First-principles data

[PBEsol ΔSCF on r2SCAN geometries] alpha-Al2O3 (R-3c), point defect C(O), charge +4, atom: Al with 5 O at 1.73 to 2.26 Å and 1 C at 2.16 Å, 2.1 Å from the defect (remark: such values missed their lab check, which had only other elements; metastable, as the same atoms form a lower defect): binding-energy shift of the Al 2p photoemission peak from its position in the defect-free material = 1.96 eV